compound; symmetry; method; result
HLi2O2V; P-3m1; r2SCAN, with HSE06's ε∞; "ω_max(Γ) with LO–TO splitting 1134 cm⁻¹; maximum principal refractive index n_max 2.14"
Cr4Ti5GeO18; P1; r2SCAN+U, with HSE06's ε∞; "ω_max(Γ) with LO–TO splitting 865 cm⁻¹; static birefringence 1.53"
NiO6V2; C2/m; r2SCAN+U, with HSE06's ε∞; "ω_max(Γ) with LO–TO splitting 1004 cm⁻¹; static birefringence 1.38"
β-MnO5Te2; -; r2SCAN+U, with HSE06's ε∞; "ω_max(Γ) with LO–TO splitting 785 cm⁻¹; static birefringence 1.84"
GdNO6W2; Pa-3; r2SCAN, with HSE06's ε∞; "ω_max(Γ) with LO–TO splitting 1176 cm⁻¹; width of the negative-permittivity region between 770 and 1250 cm⁻¹ 160 cm⁻¹"
FeO8V3; P1; r2SCAN+U, with HSE06's ε∞; "ω_max(Γ) with LO–TO splitting 859 cm⁻¹; maximum principal refractive index n_max 2.80"
AlH2MoO4; P2_1; r2SCAN+U, with HSE06's ε∞; ω_max(Γ) with LO–TO splitting 2895 cm⁻¹
FeGdO3; Pnma; r2SCAN+U, with HSE06's ε∞; ω_max(Γ) with LO–TO splitting 651 cm⁻¹